Computed values

CrCS (Pmn21), (100) surface, 5.8 Å film / GGA-PBEsol (remark: doubtful) / vacuum work function: 5.11 eV
NbS2 (R-3m, #166), 2D form, 1 monolayer / r2SCAN+rVV10 / vacuum work function: 5.38 eV